First-principles data

## wurtzite CdS [P63mc], (10-10) surface, 14.3 Å film
r2SCAN+D4 results
ionization potential: 6.19 eV
experiment: CdS (P63mc): ionisation energy 7.21 eV

## GeSb2Se2Te2 [No. 160], 2D slab, 2 layers
rVV10 results
remark: doubtful
ionization potential: 4.73 eV

## orthorhombic ZnSiN2 [Pna21], (100) surface, 13.2 Å film
PBE+D3(BJ) results
ionization potential: 5.32 eV

## ordered W0.5Mo0.5O3 [No. 6], 2D slab, 1 layer
r²SCAN results
remark: doubtful
ionization potential: 9.08 eV